DFT results

- Au2Sn3Pb in #224: HSE06 formation energy -0.03 eV per atom
- LaBiFe2O6 in Pmn21: PBEsol (remark: doubtful) formation energy -1.89 eV per atom
- C6H8B2Te4 in P-1: LDA (remark: doubtful: it includes the strain energy of another functional's geometry) formation energy 0.16 eV per atom
- CrNi6P in #123: PBEsol formation energy -0.17 eV per atom
- ZnCrSi4O10 in P4/ncc: HSE06 formation energy -2.59 eV per atom
- In4BPAs4 in #44: vdW-DF2 formation energy -0.01 eV per atom
- B2NSb in #156: r2SCAN (remark: doubtful: it includes the strain energy of another functional's geometry) formation energy 0.79 eV per atom
- C16H8F2N2Te2 in #14: r2SCAN+D3(BJ) formation energy -0.09 eV per atom
- PdNi in #63, spins ferromagnetic: LAK (remark: doubtful: it includes the strain energy of another functional's geometry) formation energy 0.10 eV per atom
- BaCu2O3 in #65: GAM (remark: doubtful: it includes the strain energy of another functional's geometry) formation energy -0.99 eV per atom
- HgSbTe2 in #38: RPA@r2SCAN formation energy 0.02 eV per atom
- IrTeBr in #156: vdW-DF2 formation energy -0.39 eV per atom
- Cs2WBr4I2 in #139: WC (remark: doubtful: it includes the strain energy of another functional's geometry) formation energy -1.10 eV per atom
- TiW5Al2 in #115: SCAN formation energy -0.15 eV per atom
- Ca2TaN3 in C2/m: SevenNet-0 (machine-learned potential) formation energy -1.26 eV per atom
- Hf2MoPb in P4/mmm: PBEsol formation energy -0.12 eV per atom